Q: What does transition-state theory on rev-vdW-DF2//r2SCAN+rVV10 give for the reaction HfCp(NMe2)3 → C11H22HfN3* + H* (by C-H scission; HfCp(NMe2)3 = (cyclopentadienyl)tris(dimethylamido)hafnium) at a full inhibitor layer of hexafluoroacetylacetone (enol) (bound by Hhfac → C5HO2F6* + ½ H2; 2.5 per nm²), less one molecule per cell, on bare Ru(0001) (1.57 nm² cell, gas at 10 Pa) (remark: not checked against measurements; a product has no bond to the surface, and might desorb; assumes that the H is carried off; with estimated vibrations)?
A: The log10 of the net rate per site in s⁻¹ at 150 °C, ignoring competing reactions is 2.7, the log10 of the net rate per site in s⁻¹ at 250 °C, ignoring competing reactions is 4.0 and the log10 of the net rate per site in s⁻¹ at 350 °C, ignoring competing reactions is 3.8.

Task: estimate the transition-state theory on rev-vdW-DF2//r2SCAN+rVV10 result for the reaction Hf(NMe2)4 → Hf(NMe2)3* + NMe2* (Hf(NMe2)4 = tetrakis(dimethylamido)hafnium) at a full inhibitor layer of butanal (bound by butanal → C4H7O* + ½ H2; 5.9 per nm²) on bare Mo(110) (1.54 nm² cell, gas at 10 Pa) (remark: not checked against measurements; from a constrained structure, not a true saddle; the final products' energy is unknown; with estimated vibrations).
Answer: log10 of the net rate per site in s⁻¹ at 150 °C, ignoring competing reactions -71.6, log10 of the net rate per site in s⁻¹ at 250 °C, ignoring competing reactions -59.1 and log10 of the net rate per site in s⁻¹ at 350 °C, ignoring competing reactions -50.6

Task: estimate the transition-state theory on r2SCAN+rVV10 result for the reaction N-H* + BCl3 → N-BCl2* + HCl on amorphous Si3N4 with 4.3 NH2 and 4.3 NH per nm² (1.16 nm² cell, gas at 10 Pa) (remark: this method missed its lab check on sticking probabilities; includes a surface proton's move; its edge-sharing tetrahedra may be unusually reactive; one patch of a glass that a learned potential made; the adsorbed by-product has given its proton to another atom; the slab has a lower form).
Answer: log10 of the net rate per site in s⁻¹ at 150 °C, ignoring competing reactions 3.2, log10 of the net rate per site in s⁻¹ at 250 °C, ignoring competing reactions 4.3, log10 of the net rate per site in s⁻¹ at 350 °C, ignoring competing reactions 4.3 and log10 of the net rate per site in s⁻¹ at 450 °C, ignoring competing reactions 4.3

Q: What does transition-state theory on rev-vdW-DF2//r2SCAN+rVV10 give for the reaction [C4H11O3P]* + Mo(PhEt)2 → [C4H11O3P]Mo(PhEt)* + PhEt (Mo(PhEt)2 = bis(ethylbenzene)molybdenum) at a full inhibitor layer of butylphosphonic acid (bound by BuPO3H2 → PC4H10O3* + ½ H2; 5.4 per nm²) on clean (110) facet of W (1.48 nm² surface unit cell, gas-phase pressure of 10 Pa) (remark: not checked against measurements; from a constrained structure, not a true saddle; the final products' energy is unknown; with estimated vibrations)?
A: The log10 of the net rate per site in s⁻¹ at 150 °C, ignoring competing reactions is -78.2, the log10 of the net rate per site in s⁻¹ at 250 °C, ignoring competing reactions is -63.9 and the log10 of the net rate per site in s⁻¹ at 350 °C, ignoring competing reactions is -54.1.

Task: estimate the transition-state theory on optB88-vdW//r2SCAN+rVV10 result for the reaction Mo(PhEt)2 → Mo(PhEt)* + PhEt* (Mo(PhEt)2 = bis(ethylbenzene)molybdenum) at a full inhibitor layer of butylphosphonic acid (bound by BuPO3H2 → PC4H10O3* + ½ H2; 5.6 per nm²), less one molecule per cell, on TiN(100) (clean surface) (1.78 nm² surface unit cell, gas-phase pressure of 10 Pa) (remark: not checked against measurements; a structure isn't fully relaxed; a surface atom is drawn up, over an unknown barrier; from a constrained structure, not a true saddle; its electronic state is in doubt; the final products' energy is unknown; the top may be a constrained point on the way into the layer; with estimated vibrations).
Answer: log10 of the net rate per site in s⁻¹ at 150 °C, ignoring competing reactions -90.5, log10 of the net rate per site in s⁻¹ at 250 °C, ignoring competing reactions -73.6 and log10 of the net rate per site in s⁻¹ at 350 °C, ignoring competing reactions -62.0

Task: estimate the transition-state theory on rev-vdW-DF2//r2SCAN+rVV10 result for the reaction O-H* + Mo(C6H6)2 → O-Mo(C6H6)(C6H6·H)* on methylated amorphous SiO2 (a model of SiOCH), with 2.8 Si-CH3 and 1.4 OH per nm² (1.45 nm² cell, gas at 10 Pa) (remark: this method missed its lab check on sticking probabilities; a lower path may exist; a structure isn't fully relaxed; one patch of a glass that a learned potential made; the product can fall back, so it assumes a further step that takes 1 s; the slab may have a lower form).
Answer: log10 of the net rate per site in s⁻¹ at 150 °C, ignoring competing reactions -10.5, log10 of the net rate per site in s⁻¹ at 250 °C, ignoring competing reactions -11.0, log10 of the net rate per site in s⁻¹ at 350 °C, ignoring competing reactions -11.5 and log10 of the net rate per site in s⁻¹ at 450 °C, ignoring competing reactions -11.8

Task: estimate the transition-state theory on HSE06-D3(BJ)//r2SCAN+rVV10 result for the reaction Hf(NMe2)4 → HfC8H24N4(H)* (in which the surface's O-H bond parts, with what it took from the surface in brackets; Hf(NMe2)4 = tetrakis(dimethylamido)hafnium) at a full inhibitor layer of 3-hexyne (bound by hexyne + H* → C6H11*; 2.5 per nm²) on amorphous HfO2 with 6.7 OH/nm² (1.19 nm² surface unit cell, gas-phase pressure of 10 Pa) (remark: not checked against measurements; a product has no bond to the surface, and might desorb; one patch of a glass that a learned potential made; the product can fall back, so it assumes a further step that takes 1 s; with estimated vibrations).
Answer: log10 of the net rate per site in s⁻¹ at 150 °C, ignoring competing reactions -19.6, log10 of the net rate per site in s⁻¹ at 250 °C, ignoring competing reactions -19.8 and log10 of the net rate per site in s⁻¹ at 350 °C, ignoring competing reactions -20.0

Q: What does transition-state theory on r2SCAN+rVV10 give for the reaction O-H* + Mo(PhEt)2 → O-Mo(PhEt)(PhEt·H)* (Mo(PhEt)2 = bis(ethylbenzene)molybdenum) at a full inhibitor layer of ethanol (bound by EtOH + OH* → C2H5O* + H2O; 5.4 per nm²) on amorphous Al2O3 with 7.2 OH/nm² (1.11 nm² surface unit cell, gas-phase pressure of 10 Pa) (remark: not checked against measurements; a spectator ligand has slipped on or left its metal; crowded by its periodic images; from a constrained structure, not a true saddle; one patch of a glass that a learned potential made; the product can fall back, so it assumes a further step that takes 1 s; the slab has a lower form; with estimated vibrations)?
A: The log10 of the net rate per site in s⁻¹ at 150 °C, ignoring competing reactions is -47.1, the log10 of the net rate per site in s⁻¹ at 250 °C, ignoring competing reactions is -41.2 and the log10 of the net rate per site in s⁻¹ at 350 °C, ignoring competing reactions is -37.2.